LaY2O4I (P4/mmm), constrained to the LaBi2O4I lattice by HSE06 -> computed E_g (direct) 3.496 eV
Bi6S2Te7 (C2/m) by HSE06+D3(BJ) -> computed E_g (direct) 0.791 eV